First-principles data

GeSn2S3Se3 (Cm, monoclinic), 2D form, 1L | DFT (LDA) | hole mass (harmonic mean over directions) 0.544 m_e
LiCrPBr (P3m1, trigonal) | DFT-PBEsol | hole mass (harmonic mean over directions) 1.164 m_e | largest spin moment on one atom 2.920 μB | shear modulus (Hill average) 29.73 GPa | Young's modulus (Hill average) 75.37 GPa | elastic constant C11 109.3 GPa | elastic constant C12 39.35 GPa
HfPtS2Se2 (Pm, monoclinic) | DFT (LDA) (remark: doubtful) | hole mass (harmonic mean over directions) 0.664 m_e
Na2Li4CdCl8 (I4/mmm, tetragonal) | PBEsol+D3(BJ) (remark: doubtful) | hole mass (harmonic mean over directions) 1.492 m_e
Hf3Si3N8 (R3) | DFT-PBE | hole mass (harmonic mean over directions) 1.500 m_e
Y2ScGaN4 (R3m, rhombohedral) | r2SCAN+rVV10 | hole mass (harmonic mean over directions) 0.600 m_e
GaSc2AlB2N6 (Cm, monoclinic) | vdW-DF-cx | hole mass (harmonic mean over directions) 0.984 m_e
Y2Sc3AlN6 (C2/m, monoclinic) | rVV10 (remark: doubtful: the gap is so narrow that the bands may be inverted) | hole mass (harmonic mean over directions) 0.397 m_e
Ge5S2Te3 (Cm, monoclinic) | DFT-PBEsol | hole mass (harmonic mean over directions) 0.073 m_e
W2Se3S (Cm, monoclinic) | optB88-vdW | hole mass (harmonic mean over directions) 0.785 m_e
Al4AsP3 (P-43m, cubic) | DFT-PBE | hole mass (harmonic mean over directions) 0.317 m_e
MgCd2S3 (Cm) | DFT-PBEsol (remark: doubtful: it relaxed to a cell whose proportions differ from the given one's by over 8%) | hole mass (harmonic mean over directions) 0.443 m_e
ZrSSe (P3m1, trigonal) | DFT (r2SCAN) | hole mass (harmonic mean over directions) 0.402 m_e
In3Al2GaN6 (P31m, trigonal) | DFT-PBEsol | hole mass (harmonic mean over directions) 0.339 m_e | shear modulus (Hill average) 73.89 GPa | Young's modulus (Hill average) 192.0 GPa | highest zone-centre vibration of the computed cell 698.2 cm⁻¹ | energy of mixing from InGaN2 and InAlN2 in the P3m1 structure -0.794 meV/atom
CoIrCl6 (C2) | DFT (LDA) | hole mass (harmonic mean over directions) 1.912 m_e
MoSeTe (Cm), sheet, 2 layers | r2SCAN+rVV10 (remark: doubtful) | hole mass (harmonic mean over directions) 0.754 m_e